DFT results

formula, symmetry, functional, remark, energy of formation [eV/atom]
NbTiSr2O6, P4/mmm, WC, -, -3.23
Pb3CoBa5O12, Cm, PBE+U, -, -2.21
SrYCo4C4, F222, revPBE, -, -0.07
CaIn2Si2, P4mm, DFT (PBEsol), -, 0.04
ZnCo2La, P6_3/mmc, DFT (PBE), -, -0.12
W2CuMgO8, P2, TPSS, doubtful: it includes the strain energy of another functional's geometry, -1.96
BiCuRb2F6, P4/mmm, DFT (PBE), -, -2.31
Sn2GeSiO8, Cmmm, MACE-MPA-0 (machine-learned potential), -, -1.97
TiTaMo2, P4/mmm, revPBE, -, -0.09
Co2PdNiP2, P-62m, r2SCAN meta-GGA, doubtful: it includes the strain energy of another functional's geometry, -0.27
SnZrPb2O6, Pmm2, DFT (PBE), doubtful: it includes the strain energy of another functional's geometry, -1.93
Hg3Pb2S5, I-4m2, DFT (PBEsol), -, -0.21